At the rMS-RPBEl level, H4P3Ra4Sb (R3m) shows an E_f of -0.61 eV atom⁻¹.